At the r2SCAN with spin–orbit coupling level, the potassium molybdenum bromide K3Mo2Br9 (P63/m) shows a magneto-crystalline anisotropy energy density K_MCA of 0.0037 MJ/m³ and a MCA energy of 0.0050 meV per magnetic atom.
At the r2SCAN level, the potassium manganese antimonide KMnSb (P4/nmm) shows an AFM–PM transition temperature TN of 212 K and a highest magnon speed of 25 km s⁻¹.
According to r2SCAN with HSE06 band edges, hafnium-site niobium in calcium hafnium oxide Ca2Hf7O16 (R-3) (site 3a at 0 0 0, in the growth that favours it most) (remark: further charges may be stable) has a formation energy E_f of the defect with charge +1 for a Fermi level at the top of the valence band of -3.52 eV, a formation energy E_f of the defect with charge 0 for a Fermi level at the top of the valence band of 0.73 eV, a formation energy E_f of the defect with charge -1 for a Fermi level at the top of the valence band of 5.70 eV, a formation energy E_f of the defect with charge -2 for a Fermi level at the top of the valence band of 10.56 eV and a formation energy E_f of the defect with charge -3 for a Fermi level at the top of the valence band of 15.46 eV.
According to r2SCAN with spin–orbit coupling, the Ti-Co-Cu compound TiCoCu (Cmcm) has a magneto-crystalline anisotropy energy density K_MCA of 0.017 MJ/m³ and a MCA energy of 0.0040 meV per magnetic atom.